r2SCAN+rVV10 predicts that the band of the bend of OH bonded to Si (mixed with the Si-O stretch of OH bonded to Si; the lower in wavenumber of 2 such; 4 modes per cell) at the reacting site before the step O-H* + SiMe3Cl → O-SiMe2Cl* + CH4 on (101) surface of α-cristobalite SiO₂ with 4.9 Q³ silanols/nm² (1.6 nm² supercell) (remark: such values missed their lab check in r2SCAN+rVV10) has a minimum harmonic wavenumber among the band's modes of 901 cm-1, a harmonic wavenumber of the highest mode in the band of 921 cm-1, a ν̃_harm (E ⊥ surface) of 921 cm-1 and an ω_harm (E ∥ surface) of 911 cm-1. r2SCAN+rVV10 gives the band of the antisymmetric deformation of CH3 bonded to C (mixed with the scissor of CH2 bonded to C and N; antisymmetric deformation of CH3 bonded to N; 7 modes per cell) at the reacting site after the step O-H* + Hf(NEtMe)4 → O-Hf(NEtMe)3* + HNEtMe on Si(100)-2×1 saturated with one OH and one H per dimer (OH groups aligned on one side of the row) (1.2 nm² supercell) (remark: the product may have lower forms) a minimum harmonic wavenumber among the band's modes of 1465 cm-1 and a harmonic wavenumber of the highest mode in the band of 1488 cm-1. r2SCAN+rVV10 predicts that the band of the wag of NH2 bonded to two Hf (mixed with the twist of NH2 bonded to two Hf; 4 modes per cell) on aminated monoclinic HfO2(001), with 3.8 bridging NH2 and 3.8 bridging OH per nm² (1.1 nm² supercell) (remark: such values missed their lab check in r2SCAN+rVV10) has a minimum harmonic wavenumber among the band's modes of 720 cm-1 and a harmonic wavenumber of the highest mode in the band of 735 cm-1. r2SCAN+rVV10 gives the band of the antisymmetric Al-O stretch of OH bonded to three Al (mixed with the skeletal bend at OH bonded to three Al; motion of the slab's own bonds; 7 modes per cell) on chlorinated α-Al2O3(0001), with 5.1 terminal Cl and 5.1 bridging OH per nm² (1.4 nm² cell) (remark: such values missed their lab check in r2SCAN+rVV10) a minimum harmonic wavenumber among the band's modes of 637 cm-1 and a harmonic wavenumber of the highest mode in the band of 652 cm-1.